{"compound": "AsClO", "space_group": "P2₁2₁2₁, No. 19", "method": "r²SCAN+rVV10", "formation energy [eV/atom]": -1.14}
{"compound": "Bi2MnHfO6", "space_group": "R3", "method": "r²SCAN+U", "bulk modulus [GPa]": 82}